First-principles data

DFT (LDA) predicts that a (110)-oriented AlMgScY surface (F-43m, no. 216) (10.0 Å thick) (remark: doubtful: it includes the strain energy of another functional's geometry) has a surface energy of 1.33 J/m². SCAN+rVV10 gives GeO$_{2}$ (C2/m, no. 12) (remark: doubtful: it includes the strain energy of another functional's geometry) a ΔH$_{f}$ of -1.88 eV atom⁻¹. In the lab, GeO2 (phase not stated) shows a formation enthalpy of -580 kJ/mol, or -2.004 eV/atom (298 K). HSEsol gives a (001)-oriented LaRh$_{4}$Sn$_{6}$ surface (I-42m, no. 121) (4.8 Å thick) a near-Fermi-level density of states (DOS, window half-width ≈ 0.2 eV) of 0.370 states/eV per atom. DFT-HSE06 gives a (001) film of Fe3Co4 (about 10 Å thick ({100} on the underlying cubic axes), with Ni for the outermost Co) a calculated band-gap energy of 0.00 eV. DFT-r2SCAN gives a (100)-oriented Fe$_{4}$GaZn surface (C2/m, no. 12) (3.5 Å thick) a WF of 3.50 eV. PET-OMat-S (machine-learned potential) gives Ca2Ir2InSn3 (Cm) (remark: without LO-TO splitting) a highest-frequency Γ mode without LO–TO splitting of 186 cm^-1. DFT (LDA) gives a 2D slab of SeSn (P2$_{1}$/m, no. 11) (number of layers: 1) (remark: doubtful: the cells may differ in a second way, such as a distortion that only some of them made, so their differences needn't come from the stated change) a hole conductivity effective mass (directional harmonic mean) of 0.062 mₑ. HSEsol gives IrNiSrZn (R3m, no. 160) a calculated band-gap energy of 0.00 eV. DFT-r2SCAN predicts that a (110)-oriented CuInMgPt surface (F-43m, no. 216) (11.2 Å thick) has a surface energy of 1.02 J/m². HISS gives a neutral C vacancy (site 2 of 2) in Zr5C4N (C2/m) (30-atom cell) a near-Fermi-level density of states (DOS, window half-width ≈ 0.4 eV) of 0.171 states/eV per atom. DFT-r2SCAN gives a neutral missing La atom (VLa) (next to 5 P and 1 Sb) in La$_{5}$P$_{4}$Sb (C2/m, no. 12) (30-atom cell, chemical potentials of the pure elements) an E$_{f}$ of 7.32 eV. HISS gives neutral antisite Sn on the Ge sublattice (SnGe) in GeSnTe$_{2}$ (Fdd2, no. 43) (cell size N$_{atoms}$ = 32) a calculated largest gap near E$_{F}$ of 0.634 eV and a calculated E$_{gap}$ (HOMO-LUMO) of 0.634 eV.